{"compound": "SiO₂ on silicon(001) strained 1.5% in biaxial tension", "system": "Si atom (bonded to 4 Si at 2.36 to 2.63 Å; 2.1 Å from the defect's centre; 3.4 Å into the Si from the interface) at a Si vacancy (charge -1; spin moment 1 μB; 2.1 Å into the Si from the interface) in a stack", "method": "r2SCAN ΔSCF on HSE06 geometries", "remark": "atoms' shifts narrowly missed their lab check; one small model of the interface; the mean of any spin-split line; atoms move off their sites; the frozen core made Si's shifts 12% too large in test molecules", "Si 2p binding energy shift with respect to the same atom without the defect [eV]": -0.90}